Simulation summary

Formula; Space group; System; Functional; Remark; Static permittivity
YLuLi2Se4; P2/m; on the lattice of Li2LaYSe4; r2SCAN meta-GGA; -; 37
NaMgIrH6; F-43m; -; DFT (PBEsol); -; 14
Ba4PI4Br; C2/m; -; DFT (PBEsol); -; 9
Zn3BeSe4; Pm; +1.6% biaxial strain in the (010) plane; DFT (PBEsol); -; 10
CuCsS; Cmcm; +1.2% uniaxial strain along [010]; DFT (PBEsol); -; 8
MgCd2SeTe2; Imm2; -; DFT (PBEsol); doubtful; 10
ordered In0.5Al0.5N; P-4m2; -; DFT (PBEsol); doubtful; 11
AuZn2AlTe4; I-42m; on the lattice of AgZn2AlTe4; DFT (PBEsol); doubtful; 13